{"compound": "La2SbSe5", "space_group": "Pbam, #55", "method": "r2SCAN+rVV10", "5d-projected electron count per La site in the occupied bands": 1.8, "4f-projected electron count per La site in the occupied bands": 0.2, "E_F-referenced center of mass of the occupied La 4f partial DOS [eV]": -1.84, "5s-projected electron count per Sb site in the occupied bands": 1.8, "E_F-referenced center of mass of the occupied Sb 5s partial DOS [eV]": -8.89, "5p-projected electron count per Sb site in the occupied bands": 2.5}
{"compound": "TlCr2Cl6", "space_group": "P21/m, #11", "method": "r2SCAN+U+rVV10", "6s-projected electron count per Tl site in the occupied bands": 2.0, "E_F-referenced center of mass of the occupied Tl 6s partial DOS [eV]": -4.78, "6p-projected electron count per Tl site in the occupied bands": 0.7, "3d-projected electron count per Cr site in the occupied bands": 4.5, "E_F-referenced center of mass of the occupied Cr 3d partial DOS [eV]": -3.44, "3p-projected electron count per Cl site in the occupied bands": 5.5}
{"compound": "rubidium hexafluoroarsenate(V)", "space_group": "R-3, #148", "method": "r2SCAN", "2p-projected electron count per F site in the occupied bands": 5.6, "fluorine 2p band centre (filled states only, valence band top at zero) [eV]": -1.58}
{"compound": "La2RhIrAl4", "space_group": "Amm2, #38", "method": "r2SCAN", "5d-projected electron count per Ir site in the occupied bands": 8.1, "E_F-referenced center of mass of the occupied Ir 5d partial DOS [eV]": -3.09, "3p-projected electron count per Al site in the occupied bands": 2.0, "E_F-referenced center of mass of the occupied Al 3p partial DOS [eV]": -2.94}
{"compound": "Bi3(Se2O5)(SeO3)3F", "space_group": "P21, #4", "method": "r2SCAN", "6s-projected electron count per Bi site in the occupied bands": 1.9, "bismuth 6s band centre (filled states only, valence band top at zero) [eV]": -7.85, "6p-projected electron count per Bi site in the occupied bands": 1.2, "bismuth 6p band centre (filled states only, valence band top at zero) [eV]": -4.04, "4p-projected electron count per Se site in the occupied bands": 2.1, "selenium 4p band centre (filled states only, valence band top at zero) [eV]": -4.71}
{"compound": "Ca2RhSnO6", "space_group": "P21/c, #14", "method": "r2SCAN", "4d-projected electron count per Rh site in the occupied bands": 7.0, "rhodium 4d band centre (filled states only, valence band top at zero) [eV]": -3.17, "5s-projected electron count per Sn site in the occupied bands": 0.6, "tin 5s band centre (filled states only, valence band top at zero) [eV]": -7.49, "5p-projected electron count per Sn site in the occupied bands": 0.9, "tin 5p band centre (filled states only, valence band top at zero) [eV]": -4.93}
{"compound": "FeSnRuO6", "space_group": "P42nm, #102", "method": "r2SCAN+U", "4d-projected electron count per Ru site in the occupied bands": 5.5, "E_F-referenced center of mass of the occupied Ru 4d partial DOS [eV]": -4.45, "2p-projected electron count per O site in the occupied bands": 5.0, "E_F-referenced center of mass of the occupied O 2p partial DOS [eV]": -3.41}
{"compound": "NdMnSbO", "space_group": "P4/nmm, #129", "method": "r2SCAN", "5p-projected electron count per Sb site in the occupied bands": 4.2, "antimony 5p band centre (filled states only, valence band top at zero) [eV]": -2.50, "2p-projected electron count per O site in the occupied bands": 4.8, "oxygen 2p band centre (filled states only, valence band top at zero) [eV]": -4.19}
{"compound": "La2NiAlO6", "space_group": "C2/m", "method": "r2SCAN+U", "3p-projected electron count per Al site in the occupied bands": 0.6, "aluminum 3p band centre (filled states only, valence band top at zero) [eV]": -4.13, "2p-projected electron count per O site in the occupied bands": 4.9, "oxygen 2p band centre (filled states only, valence band top at zero) [eV]": -2.47}
{"compound": "C6H9Cl3O3", "space_group": "P21", "method": "r2SCAN+rVV10", "2p-projected electron count per C site in the occupied bands": 2.6, "carbon 2p band centre (filled states only, valence band top at zero) [eV]": -4.17, "1s-projected electron count per H site in the occupied bands": 0.7, "hydrogen 1s band centre (filled states only, valence band top at zero) [eV]": -4.22, "2p-projected electron count per O site in the occupied bands": 4.5, "oxygen 2p band centre (filled states only, valence band top at zero) [eV]": -2.99}
{"compound": "K4Ac3PuO8", "space_group": "R-3m", "method": "r2SCAN+U", "3p-projected electron count per K site in the occupied bands": 5.9, "potassium 3p band centre (filled states only, valence band top at zero) [eV]": -14.77, "6d-projected electron count per Ac site in the occupied bands": 1.1, "actinium 6d band centre (filled states only, valence band top at zero) [eV]": -3.58, "5f-projected electron count per Ac site in the occupied bands": 0.4, "actinium 5f band centre (filled states only, valence band top at zero) [eV]": -3.03}
{"compound": "Sr2RhPtGa4", "space_group": "Amm2, #38", "method": "r2SCAN", "4d-projected electron count per Rh site in the occupied bands": 8.5, "E_F-referenced center of mass of the occupied Rh 4d partial DOS [eV]": -2.44, "5d-projected electron count per Pt site in the occupied bands": 9.1, "E_F-referenced center of mass of the occupied Pt 5d partial DOS [eV]": -3.66, "4s-projected electron count per Ga site in the occupied bands": 1.3, "E_F-referenced center of mass of the occupied Ga 4s partial DOS [eV]": -6.37}
{"compound": "La2ZnAl", "space_group": "P4/mmm, #123", "method": "r2SCAN", "3p-projected electron count per Al site in the occupied bands": 2.0, "E_F-referenced center of mass of the occupied Al 3p partial DOS [eV]": -1.37}
{"compound": "Cu2NiInS4", "space_group": "I-42m, #121", "method": "r2SCAN", "5p-projected electron count per In site in the occupied bands": 1.5, "3p-projected electron count per S site in the occupied bands": 4.8, "E_F-referenced center of mass of the occupied S 3p partial DOS [eV]": -3.85}
{"compound": "In2Bi", "space_group": "P63/mmc, #194", "method": "r2SCAN+rVV10", "5s-projected electron count per In site in the occupied bands": 1.5, "E_F-referenced center of mass of the occupied In 5s partial DOS [eV]": -4.48, "5p-projected electron count per In site in the occupied bands": 1.6, "6s-projected electron count per Bi site in the occupied bands": 1.7, "E_F-referenced center of mass of the occupied Bi 6s partial DOS [eV]": -10.65, "6p-projected electron count per Bi site in the occupied bands": 3.1}
{"compound": "SrPd9Pt3", "space_group": "C2/m, #12", "method": "r2SCAN", "4d-projected electron count per Pd site in the occupied bands": 9.3, "E_F-referenced center of mass of the occupied Pd 4d partial DOS [eV]": -2.37, "5d-projected electron count per Pt site in the occupied bands": 8.9, "E_F-referenced center of mass of the occupied Pt 5d partial DOS [eV]": -3.24}